EAM (force field) run on Cu5AgPt2 (Cmmm, no. 65) (remark: without LO-TO splitting) finished: top zone-centre optical mode = 253 cm^-1